Simulation summary

When a (10$\bar{1}$2)-oriented surface of hexagonal SrCO$_3$ (P6$_2$, #171) is calculated with r²SCAN (remark: perhaps lowered by a distortion), the γ$_{surf}$ is 0.21 J m-2.
We ran r2SCAN+rVV10 on a (001)-oriented surface of tetragonal Cu$_3$AlTe$_4$ (I$\bar{4}$2m, #121) and found that its γ$_{surf}$ is 0.48 J m-2.
When a (100)-oriented surface of cubic KNaTc$_2$O$_6$ (Fm$\bar{3}$m, #225) is calculated with r²SCAN, the γ$_{surf}$ is 0.91 J m-2.
We ran r²SCAN on a (331)-oriented surface of cubic ZrTiMn$_2$ (Fm$\bar{3}$m, #225) (remark: perhaps lowered by a distortion) and found that its γ$_{surf}$ is 1.53 J m-2.
We ran r2SCAN+rVV10 on a (001)-oriented surface of monoclinic LiSbBr$_4$ (P2/m, #10) and found that its γ$_{surf}$ is 0.10 J m-2.
We ran r²SCAN on a (210)-oriented surface of orthorhombic WRuSi (Pnma, #62) and found that its γ$_{surf}$ is 2.43 J m-2.
We ran r²SCAN on a (104)-oriented surface of tetragonal Co$_3$Ni$_4$Cu (P4/mmm, #123) and found that its γ$_{surf}$ is 2.17 J m-2.
When a (102)-oriented surface of CrIr2Ti (#139) is calculated with r²SCAN, the γ$_{surf}$ is 2.58 J m-2.
We ran GGA-PBEsol on the (10-13) surface of Ti5B4S3 (P-6m2) and found that its γ$_{surf}$ is 2.43 J m-2.
When a (211)-oriented surface of cubic Mo$_3$Fe (Pm$\bar{3}$n, #223) is calculated with GGA-PBEsol, the γ$_{surf}$ is 3.22 J m-2.
When a (100)-oriented surface of tetragonal TlAg$_2$AsS$_4$ (I$\bar{4}$2m, #121) is calculated with r²SCAN, the γ$_{surf}$ is 0.19 J m-2.
When a (100)-oriented surface of orthorhombic NaGaH$_4$ (Cmcm, #63) is calculated with r²SCAN, the γ$_{surf}$ is 0.11 J m-2.